SnO, nitrogen at the oxygen position (NO) in a sheet, x_N = 25% by PBEsol => work function Φ 4.9 eV
Ca5LaN4 [C2/m], (010) surface, 5.4 Å film by r²SCAN+SOC => work function Φ 2.3 eV